Calculated properties

According to HSE06 on r²SCAN geometries, Cd_Si at the 90° Shockley partial in Si (silicon) in Fd-3m (Burgers vector 1/6⟨112⟩, line along ⟨110⟩, glide plane (111), core structure: glide set, with the single-period reconstruction, one defect per 15.4 Å of line) (remark: the same calculation in r2SCAN missed its lab check) has a defect–dislocation binding energy at EF = EV + 0.1 eV, positive for attraction of 1.35 eV and a defect–dislocation binding energy at EF = EV + 0.98 eV, positive for attraction of 1.00 eV.
At the HSE06 on r²SCAN geometries level, Ga on Si's site at the Si core of the Lomer edge dislocation in SiC in F-43m (Burgers vector 1/2⟨110⟩, line along ⟨110⟩, glide plane (001), core structure: 5/7 ring, one defect per 12.3 Å of line) (remark: the same calculation in r2SCAN missed its lab check in Si; the crystal between the cell's cores is strongly sheared) shows an Eb to the dislocation (q = -1, Eb > 0 attractive) of 0.79 eV and an Eb to the dislocation (q = 0, Eb > 0 attractive) of 1.01 eV.